Q: What does r²SCAN give for the Fe(Co) defect (next to 8 Ga) in Co3ZnGa2 [P4/mmm, tetragonal] (1 out of 12)?
A: The DOS within ~0.4 eV of EF is 0.518 states/eV per atom.

Q: What does PET-OMat-S (machine-learned potential) give for the (1 1 0) surface plane of FeCo4Al3 [P4/mmm, tetragonal] (6.0 Å thin film)?
A: The E_surf is 2.16 J m⁻².

Q: What does r²SCAN give for the H(i)^× defect in SrPt3Ga2 [P6/mmm, hexagonal] (cell size N_atoms = 36)?
A: The maximum atomic displacement in the host lattice is 0.105 Å.

Task: estimate the r2SCAN+D3(BJ) result for the N(S) defect (site 4 of 7) in NbW3S7Te [P3m1, trigonal] (1 out of 21).
Answer: DOS within ~0.4 eV of EF 0.308 states/eV per atom

Q: What does WC give for the (11-20) surface plane of NaPdO6I [P312, trigonal] (5.1 Å thin film)?
A: The E_vac − E_VBM is 6.75 eV.

Q: What does HISS give for the (1 1 0) surface plane of BaScAuS3 [Cmcm, orthorhombic] (3.8 Å thin film)?
A: The calculated energy gap is 3.00 eV.

Q: What does rev-vdW-DF2 give for the (010) surface of GaAlN2 [Cm] (7.9 Å film)?
A: The calculated energy gap is 2.16 eV.

Task: estimate the vdW-DF2 result for Mn substituting for Ti in MgTi2O4 [Fd-3m] (6.25% Mn) (remark: doubtful: the cells may differ in a second way, such as a distortion that only some of them made, so their differences needn't come from the stated change).
Answer: DOS within ~0.4 eV of EF 0.525 states/eV per atom and DOS spin polarization near EF 16.80 %

Task: estimate the DD-RSH-CAM result for the Fr(Rb)^× defect in Fr2RbBiF6 [Fm-3m, cubic] (cell size N_atoms = 40).
Answer: calculated largest energy gap near the Fermi level 8.332 eV and calculated ε(lowest unoccupied) − ε(highest occupied) 8.332 eV

Q: What does HSEsol give for the Va(Co)^× defect in WRuCo2 [P4/mmm, tetragonal] (cell size N_atoms = 32)?
A: The DOS within ~0.4 eV of EF is 0.345 states/eV per atom.

Task: estimate the MS1 result for Ta2Mo3Fe [R-3m, rhombohedral].
Answer: DOS within ~0.4 eV of EF 0.896 states/eV per atom, DOS spin polarization near EF 10.23 % and largest single-site spin moment (m_max) 2.302 Bohr magnetons

Task: estimate the HISS result for Mg2Ga5 [I4/mmm, tetragonal].
Answer: DOS within ~0.4 eV of EF 0.186 states/eV per atom

Task: estimate the GGA-PBEsol result for Zr6NO2 [Pnnm] (remark: without LO-TO splitting).
Answer: highest optical phonon frequency at Γ 516 1/cm

Q: What does SOGGA give for the Fe(Sc)^× defect in ScTaFe4 [F-43m, cubic] (cell size N_atoms = 24)?
A: The DOS within ~0.4 eV of EF is 0.951 states/eV per atom, the DOS spin polarization near EF is -16.22 %, the total spin moment ms of the cell is 29.6 Bohr magnetons and the largest single-site spin moment (m_max) is 2.776 Bohr magnetons.

Task: estimate the PET-OMat-S (machine-learned potential) result for a neutral Ga-on-P antisite (site 2 of 3) in Ga4P3Sb [R3m] (32-atom cell, from the pure elements).
Answer: formation energy 2.02 eV

Task: estimate the PET-OMat-S (machine-learned potential) result for Ti2PtAgAl2 [P-6m2].
Answer: enthalpy of formation -0.55 eV atom⁻¹

Task: estimate the r2SCAN+D3(BJ) result for the (10-10) surface plane of Sc2TeSe [R-3m, rhombohedral] (11.4 Å thin film).
Answer: calculated energy gap 0.00 eV

Task: estimate the HSE result for Pt3Pd2 [I4/mmm] (remark: doubtful: it includes the strain energy of another functional's geometry).
Answer: enthalpy of formation -0.03 eV atom⁻¹

Task: estimate the HSE result for a neutral Ta vacancy in Hf2TaMoSi2 [Pmc21] (24-atom cell).
Answer: DOS within ~0.4 eV of EF 0.291 states/eV per atom

Q: What does r²SCAN give for the Au(Si) defect in orthorhombic magnesium silicon nitride [Pna21, orthorhombic] (x_Au = 6.25%)?
A: The cell length a is 5.324 Å, the length of lattice vector b is 6.471 Å, the c is 5.020 Å, the doped-site bond distance d_avg, averaged over the 4 nearest neighbours is 2.089 Å and the relative change in volume per atom is 1.978 %.

Q: What does r²SCAN give for a (110) thin film of Ta5Nb4Pt (t_film ≈ 9 Å, surface ∥ parent {110}_cubic, outermost Nb → V)?
A: The DOS within ~0.2 eV of EF is 1.152 states/eV per atom.

Q: What does GGA-PBEsol give for the Au(Hg) defect in Li2HgSnTe4 [I-42m, tetragonal] (1 out of 4)?
A: The energy of substitution is 0.88 eV.

Q: What does DFT-LDA give for the (11-20) surface plane of AlB2-type ScZn2 (8.6 Å thin film)?
A: The DOS within ~0.2 eV of EF is 1.188 states/eV per atom.

Task: estimate the mBEEF result for the N(i)^× defect in Ti4C3O [R-3m, rhombohedral] (cell size N_atoms = 32).
Answer: DOS within ~0.4 eV of EF 0.317 states/eV per atom